First-principles data

PBE gives RbRh2As2 (I4/mmm) a volumetric mass density of 6.32 g cm⁻³, an energy relative to competing phases of -162 meV per atom, a cohesive energy (E_coh) of 4.24 eV/atom and a Fermi-level density of states of 0.33 per eV per atom.
PBE predicts that Gd3Sc3Pd2Ag (P-62m) has a volumetric mass density of 7.07 g cm⁻³, an energy relative to competing phases of 47 meV per atom, a cohesive energy (E_coh) of 4.16 eV/atom and a Fermi-level density of states of 1.24 per eV per atom.
r2SCAN gives In2GaAlO6 (Pm) a volumetric mass density of 6.27 g cm⁻³, an energy relative to competing phases of 29 meV per atom and a cohesive energy (E_coh) of 5.07 eV/atom.
r2SCAN predicts that Li2PtSn (F-43m) has a volumetric mass density of 8.68 g cm⁻³, a cohesive energy (E_coh) of 3.71 eV/atom and a Fermi-level density of states of 0.32 per eV per atom.
r2SCAN+rVV10 predicts that EuCd2As2 (P-3m1) has a volumetric mass density of 7.10 g cm⁻³, an energy relative to competing phases of -82 meV per atom, a cohesive energy (E_coh) of 3.02 eV/atom and a Fermi-level density of states of 0.04 per eV per atom.
r2SCAN+rVV10 gives BaPdTeO6 (P312) a volumetric mass density of 5.70 g cm⁻³, an energy relative to competing phases of -56 meV per atom and a cohesive energy (E_coh) of 4.48 eV/atom.
r2SCAN gives Tb2HfN2S2 (P2/m) a volumetric mass density of 7.59 g cm⁻³ and an energy relative to competing phases of 42 meV per atom.
PBE gives MgPt7Ag (P312) a volumetric mass density of 17.51 g cm⁻³, a cohesive energy (E_coh) of 5.00 eV/atom and a Fermi-level density of states of 0.90 per eV per atom.
r2SCAN+rVV10 gives K2PtPb (Cmcm) a volumetric mass density of 6.33 g cm⁻³, a cohesive energy (E_coh) of 2.90 eV/atom and a Fermi-level density of states of 0.59 per eV per atom.
r2SCAN predicts that zinc phosphate (P21/c) has a volumetric mass density of 4.40 g cm⁻³, an energy relative to competing phases of 17 meV per atom and a cohesive energy (E_coh) of 4.70 eV/atom. When Zn3(PO4)2 (monoclinic) is measured, the density is 4 g/cm³ (288 K).
r2SCAN predicts that Ba3Zn6Si4TeO20 (C2/m) has a volumetric mass density of 5.03 g cm⁻³, an energy relative to competing phases of -12 meV per atom and a cohesive energy (E_coh) of 5.18 eV/atom. Measurements on Ba3Zn6Si4TeO20 (monoclinic) find a density of 5.025 g/cm³ (X-ray).
r2SCAN gives Ru2VSi (P4/mmm) a volumetric mass density of 9.07 g cm⁻³, a cohesive energy (E_coh) of 6.05 eV/atom and a Fermi-level density of states of 0.406 per eV per atom.
r2SCAN predicts that D019 Mg0.75Cd0.25 has a volumetric mass density of 3.60 g cm⁻³, an energy relative to competing phases of -8 meV per atom, a cohesive energy (E_coh) of 1.63 eV/atom and a Fermi-level density of states of 0.28 per eV per atom.
r2SCAN predicts that uranium diarsenide (P4/nmm) has a volumetric mass density of 9.80 g cm⁻³, an energy relative to competing phases of -50 meV per atom, a cohesive energy (E_coh) of 4.62 eV/atom and a Fermi-level density of states of 0.46 per eV per atom.
PBEsol predicts that Os3IrB4 (Fmm2) has a volumetric mass density of 16.27 g cm⁻³ and a Fermi-level density of states of 0.26 per eV per atom.
r2SCAN predicts that GdLuAl2O6 (Pmn21) has a volumetric mass density of 7.88 g cm⁻³, an energy relative to competing phases of 11 meV per atom and a cohesive energy (E_coh) of 6.85 eV/atom.
r2SCAN gives lithium aluminum disulfide (P3m1) a volumetric mass density of 2.06 g cm⁻³, an energy relative to competing phases of 159 meV per atom and a cohesive energy (E_coh) of 4.09 eV/atom.
r2SCAN+rVV10 gives CuHgCl3 (P21/m) a volumetric mass density of 5.12 g cm⁻³ and a cohesive energy (E_coh) of 2.46 eV/atom.
r2SCAN gives AcCuGe (P63/mmc) a volumetric mass density of 8.38 g cm⁻³, a cohesive energy (E_coh) of 4.44 eV/atom and a Fermi-level density of states of 0.193 per eV per atom.
r2SCAN+rVV10 predicts that Zn2GeS4 (I-42m) has a volumetric mass density of 3.78 g cm⁻³, an energy relative to competing phases of 2 meV per atom and a cohesive energy (E_coh) of 3.54 eV/atom.
r2SCAN+rVV10 predicts that In3Te2Se2 (R-3m) has a volumetric mass density of 6.44 g cm⁻³, an energy relative to competing phases of 37 meV per atom, a cohesive energy (E_coh) of 3.12 eV/atom and a Fermi-level density of states of 0.18 per eV per atom.
r2SCAN gives Bi2GeTe4 (R-3m) a volumetric mass density of 7.05 g cm⁻³, an energy relative to competing phases of 36 meV per atom and a cohesive energy (E_coh) of 2.69 eV/atom. Experiment gives it a density of 7.54 g/cm³ (hexagonal).
r2SCAN+rVV10 predicts that Cu4ZrS4 (P-43m) has a volumetric mass density of 4.83 g cm⁻³, an energy relative to competing phases of 79 meV per atom and a cohesive energy (E_coh) of 4.55 eV/atom.
PBE gives beta-cobalt (no spin) a volumetric mass density of 9.50 g cm⁻³, a cohesive energy (E_coh) of 4.82 eV/atom and a Fermi-level density of states of 2.14 per eV per atom. Measurements on Co (fcc, Fm-3m) find a density of 8.8 g/cm³ (298 K) and a cohesive energy of 440 kJ/mol (heat of atomization at 298 K).
r2SCAN+rVV10 gives Ba2AgAlSi2 (P-4m2) a volumetric mass density of 5.00 g cm⁻³, a cohesive energy (E_coh) of 3.89 eV/atom and a Fermi-level density of states of 0.132 per eV per atom.
r2SCAN+rVV10 gives UTiO5 (Pbcm) a volumetric mass density of 6.57 g cm⁻³, an energy relative to competing phases of 121 meV per atom and a cohesive energy (E_coh) of 6.79 eV/atom.
r2SCAN predicts that yttrium oxytungstate (I-42m) has a volumetric mass density of 6.51 g cm⁻³ and a cohesive energy (E_coh) of 6.98 eV/atom. In experiments on Y2WO6 (P21/m), the density is 6630 kg/m³.
r2SCAN+rVV10 predicts that RbCaSb (P4/nmm) has a volumetric mass density of 3.40 g cm⁻³, an energy relative to competing phases of -85 meV per atom and a cohesive energy (E_coh) of 2.94 eV/atom.
r2SCAN predicts that delafossite copper aluminum oxide (R-3m) has a volumetric mass density of 5.14 g cm⁻³, an energy relative to competing phases of -30 meV per atom and a cohesive energy (E_coh) of 5.58 eV/atom. Experimentally, it has a density of 5.06 g/cm³ (delafossite).
r2SCAN gives NiPtSn2 (P-3m1) a volumetric mass density of 10.95 g cm⁻³, an energy relative to competing phases of -24 meV per atom, a cohesive energy (E_coh) of 4.65 eV/atom and a Fermi-level density of states of 0.41 per eV per atom.
r2SCAN predicts that Ca26PdS27 (I4/mmm) has a volumetric mass density of 2.70 g cm⁻³, an energy relative to competing phases of 36 meV per atom and a cohesive energy (E_coh) of 4.91 eV/atom.
r2SCAN+rVV10 predicts that iron oxybromide (Pmmn) has a volumetric mass density of 4.73 g cm⁻³, an energy relative to competing phases of 18 meV per atom and a cohesive energy (E_coh) of 4.33 eV/atom.